ordered Mg0.25Hg0.125Zn0.625Se (P3m1, trigonal) / evGW0@r²SCAN / calculated direct gap Eg,dir: 1.675 eV